Simulation summary

| formula | space group | system | theory | remark | result |
|---|---|---|---|---|---|
| amorphous In-Ga-Zn-O (In:Ga:Zn = 1:3:2) | - | H atom (neighbours Zn at 1.76 Å (which has 3 O), Zn at 1.80 Å (3 O), Ga at 2.15 Å (5 O); nearest O at 2.70 and 2.73 Å) at an O vacancy holding two H (charge +2; as one H on metal and a hydroxyl; the missing O was bonded to 1 Ga and 3 Zn; nearest metals Zn at 1.8 Å, Zn at 1.9 Å, Ga at 2.2 Å, Zn at 2.9 Å and Ga at 3.3 Å) | r2SCAN meta-GGA | such values missed their lab check, which had only other elements; a learned potential made the glass | ²H QCC (C_Q) -0.037 MHz; asymmetry parameter of the nuclear quadrupole interaction 0.21 |
| Na single atom on free-standing 1L 1H-MoS2 with an opposite-face S divacancy at minimum separation, at 6% biaxial tensile strain | - | - | RPBE on r2SCAN+rVV10 geometries | the same calculation in r2SCAN+rVV10 missed its lab check; the highest hop lies on one face, not in the crossing | transition-state energy relative to the isolated atom, for passage through the sheet -0.59 eV; energy at the through-sheet saddle point with respect to an adatom on the defect-free sheet 1.14 eV |
| clean (2×4)-reconstructed (001) surface of GaP with mixed dimers | - | reaction CBr4(g) → CBr3* + Br* (dissociative adsorption; CBr3 goes to the P atom and Br to the Ga atom) at the two atoms of one dimer (bare Ga and bare P), 2.36 nm² surface cell | r2SCAN+rVV10 | - | C-P bond length of the newly formed bond in the product 1.85 Å; Br-Ga bond length of the newly formed bond in the product 2.33 Å |
| hydroxylated α-Al2O3(0001) (15.3 bridging OH/nm²) | - | O atom (in C4H10AlO; bonded to C and Al; accepting an H bond from O) of the adsorbed product of the step O-AlEt2* + H2O2 → O-AlEt(OEt)* + H2O (earlier: AlEt3 monomer binds at O-H and loses Et as C2H6), at a coverage of 0.73/nm² | HSE06 ΔSCF on r2SCAN+rVV10 geometries | not checked against measurements; the product may have lower forms | O 1s binding energy shift relative to the O atom bonded to H and O in gas-phase H2O2 -5.73 eV |
| diffusion of the pair of substitutional Cl and a vacancy on N sites along the (11-22) twin boundary in WC-type TaN | - | - | r2SCAN meta-GGA | not checked against measurements; not relaxed in its magnetic state | segregation energy referenced to the identical defect in bulk TaN (negative values favor segregation) -5.20 eV |
| gaseous TiCp(NH2)3 | - | name: triamido(cyclopentadienyl)titanium | G0W0@ωB97X-D3(BJ)//ωB97X-D3(BJ) | not checked against measurements | vertical ionization energy from occupied level 7 (counted from the HOMO, degenerate levels as one) 13.2 eV; vertical ionization energy from occupied level 8 (counted from the HOMO, degenerate levels as one) 13.6 eV; vertical ionization energy from occupied level 9 (counted from the HOMO, degenerate levels as one) 13.8 eV; vertical ionization energy from occupied level 10 (counted from the HOMO, degenerate levels as one) 15.4 eV; vertical ionization energy from occupied level 11 (counted from the HOMO, degenerate levels as one) 15.6 eV; vertical ionization energy from occupied level 12 (counted from the HOMO, degenerate levels as one) 17.6 eV |
| diamond (Fd-3m) with N_C defects at a concentration of 5.5×10²¹ cm⁻³ (site fraction 3.12%) | - | neutral impurities periodically arranged on sites of 3m symmetry, undoped crystal's r2SCAN cell dimensions, no spin-orbit interaction | LAK on r2SCAN geometries | not checked against measurements | calculated mean height above the valence band edge of the majority-spin impurity band in the forbidden gap 2.46 eV; calculated E_min − E_VBM for the majority-spin impurity band in the gap 2.05 eV; calculated highest energy of the dopant-induced gap band in the majority spin channel with respect to the VBM 2.79 eV; fractional occupation of the majority-spin impurity band in the band gap 100 %; degree of localisation on N of the majority-spin impurity band in the gap 27 %; in-gap IB weight on the NN atoms of N (majority spin, ↑) 48 % |
| the reaction Ti(C6H6)2* → Ti(C6H6)* + C6H6* on Si-terminated C54-TiSi2(111) precovered with 8.8 Cl per nm² | - | 1.82 nm² cell | r2SCAN+rVV10//rev-vdW-DF2 | the same calculation in rev-vdW-DF2 missed its lab check on clean surfaces' barriers; the surface itself rearranges; an adsorbed state may be short-lived; the layer has a lower arrangement that the search missed; the barrier may be far too high, as the path may not begin at the reactant's lowest pose; the layer rearranges into a higher form than its reference, and a lower one may exist; may include a further rebuilding of the surface; DFT didn't follow the whole path | forward activation barrier from the adsorbed reactant 0.29 eV |
| clean monoclinic HfO2(-111) surface | - | surface Hf atom (bonded to H and 6 O; 0.9 Å below the adsorbate-free surface's top heavy atom) beside intact adsorbed SiH(NMe2)3, at a coverage of 0.76/nm² | r2SCAN ΔSCF on r2SCAN+rVV10 geometries | its lab check passed, but had no case like this; its calibration, in a metal, may not carry over; less sure for a transition metal in a compound | binding energy E_b of the hafnium 4f7/2 level with respect to the vacuum level of the surface without adsorbates (calibrated to one measured line) 21.24 eV |
| a Si vacancy near the interface of Al2O3 on 4H-SiC(0001) | - | 0.8 Å into the 4H-SiC from interface 1, the Si face, (0001), of 4H-SiC against Al2O3, at a site bonded to 3 C + 1 O | HSE06 hybrid DFT | one site in one model | total spin magnetization in charge state -2 2 Bohr magnetons; shortest O–C separation across the vacancy, charge state -2 3.22 Å; highest Hirshfeld atomic spin density, on C, q = -2 0.54 Bohr magnetons |
| CoCp(CO)2 adsorbed on Co/Si-terminated CoSi(100) precovered with 2.6 N(CH3)2 per nm² | - | surface cell area 1.56 nm² | rev-vdW-DF2 | this method missed its lab check on clean surfaces; an adsorbed state may be short-lived | chemisorption or physisorption energy (negative if bound) -1.80 eV; change in adsorption energy relative to the clean surface (positive = weaker binding) 0.42 eV |
| LaCu2Si2 | I4/mmm | - | DFT (PBEsol) | not checked against measurements | square of the intraband plasma energy along the a axis 24.2 eV²; (ħω_p,c)² 25.0 eV² |